Task: estimate the r2SCAN+U result for FeZnSi2O6 [C2/c, #15].
Answer: net spin moment 0.0 μB per atom

Task: estimate the r2SCAN result for SrRhRuO6 [P312] (at 600 K).
Answer: lattice contribution to the thermal conductivity along a within one grain of size 100 nm 3.1 W/(m·K), phonon thermal conductivity in the b direction inside one 100 nm grain 3.1 W/(m·K) and intragranular κ_lat along the c axis (grain size 100 nm) 1.3 W/(m·K)

Q: What does r2SCAN give for RuPdF6 [R-3, #148] (remark: without LO-TO splitting)?
A: The ω_max(Γ) is 567 1/cm.

Task: estimate the r2SCAN+rVV10 result for Ga2Mg2S5 [P-3m1, #164].
Answer: upper limit of the phonon spectrum 473 1/cm, average phonon wavenumber 235 1/cm, TD derived from the average phonon frequency 450 K, largest gap in the vibrational density of states (VDOS) 33 1/cm, vibrational energy at 0 K 43.6 meV per atom and isochoric specific heat capacity (298 K) 0.571 J/g·K

Task: estimate the HSE06 + SOC result for electrons in HfZrS6 [Pm].
Answer: peak relaxation-time-normalized power factor at room temperature 7.9 ×10¹⁰ W/(m K² s), peak relaxation-time-normalized power factor at 600 K 16 ×10¹⁰ W/(m K² s) and peak relaxation-time-normalized power factor at 900 K 24 ×10¹⁰ W/(m K² s)

Task: estimate the r2SCAN + SOC result for Y3Au3Sb4 [I-43d] (remark: The undoped crystal's own electrons and holes change the coefficient by 10 μV/K or more up to 10¹⁸ per cm³ at 600 K and up to 10¹⁹ at 900 K, and the second set's often at heavier doping and lower temperature too. Those values, of which some even have their sign reversed, hang on the gap, and on giving electrons and holes the same relaxation time. r2SCAN usually makes a gap too narrow. HSE06 gives these bands a gap of 0.86 eV).
Answer: intrinsic carrier concentration at 600 K 1.5e+17 per cm³ and intrinsic carrier concentration at 900 K 3e+18 per cm³

Task: estimate the r2SCAN result for W3Lu2Ba6O18 [R-3m, #166].
Answer: frequency of the strongest IR mode 261 1/cm, integrated IR intensity (strongest peak) 7102 km/mol, total IR intensity 31756 km/mol and ωLO,max 852 1/cm

Q: What does r2SCAN give for Cu2HgGeTeS3 [Cm] (at 300 K)?
A: The lattice contribution to the thermal conductivity along a within one grain of size 100 nm is 0.91 W/(m·K), the phonon thermal conductivity in the b direction inside one 100 nm grain is 0.94 W/(m·K) and the intragranular κ_lat along the c axis (grain size 100 nm) is 0.76 W/(m·K).